First-principles data

HSE06 run on HfTa3 (#225) finished: density of states within about 0.2 eV of the Fermi level = 1.149 states/eV per atom, mean Fermi velocity = 5.500 10⁵ m/s
MACE-MPA-0 (machine-learned potential) run on ordered Sn0.6Si0.4 (#166), -2% biaxial strain in the (0001) plane finished: energy relative to the unstrained cell = 7.248 meV/atom, mean in-plane stress, positive in tension = -2.074 GPa
PBEsol run on MnFe2MgN (#123), +2% biaxial strain in the (001) plane, other dimensions held finished: mean distance to the nearest neighbour = 2.057 Å, shortest distance from Mg to its first shell of neighbours = 2.687 Å, longest distance from Mg to its first shell of neighbours = 2.728 Å
PBEsol run on Mn2Fe5Co (P4mm) finished: density of states within about 0.2 eV of the Fermi level = 0.935 states/eV per atom, spin polarisation near the Fermi level = 44.20 %, largest spin moment on one atom = 2.581 μB
rVV10 run on C3H12GaN (#160), at 8 GPa (remark: doubtful) finished: hole mass (harmonic mean over directions) = 1.014 m_e
PBEsol+DMFT run on V2MnRu3 (#123) (remark: not the ground state) finished: theoretical band gap = 0.00 eV
SOGGA run on AgCu2Ga5 (#8) finished: density of states within about 0.2 eV of the Fermi level = 0.296 states/eV per atom
HSE06 run on Ba2ZrTiN4 (P4mm) (remark: doubtful) finished: mean electron mass = 0.34 electron masses